Computed values

| formula | symmetry | functional | remark | electron effective mass [m_e] |
|---|---|---|---|---|
| SbRhF6 | R-3 | r2SCAN | doubtful: it relaxed to a cell whose proportions differ from the given one's by over 8% | 0.91 |
| BaZrTi2O7 | C2 | optB88-vdW | - | 2.23 |